{"compound": "amorphous InGaZnO4 quenched at 3 K/ps", "system": "Ga atom (neighbours O at 1.80, 1.82, 1.84 and 1.93 Å; nearest metal In at 2.98 Å; 2.61 Å from the defect) at interstitial H (charge 0; as H on metal; nearest metals Zn at 1.8 Å, Ga at 2.1 Å, Ga at 2.4 Å, Ga at 2.6 Å and Ga at 3.3 Å)", "method": "r2SCAN meta-GGA", "remark": "a learned potential made the glass; the structure isn't a minimum in HSE06; this form is never the stable one in HSE06", "s-orbital spin population in the atom's PAW sphere [electrons]": -0.001, "p contribution to the atom's net spin in its projector augmented-wave (PAW) sphere [electrons]": -0.002, "nd↑ − nd↓ in the atom's PAW sphere [electrons]": 0.000}